compound & space group & method & hole mass (at 8° from a) [m_e] & hole mass (at 8° from the normal to the ab plane) [m_e] & hole mass (along b) [m_e] \\
\hline
AgAuS4 & P2/c & DFT (r2SCAN) & 0.47 & 0.55 & 1.1 \\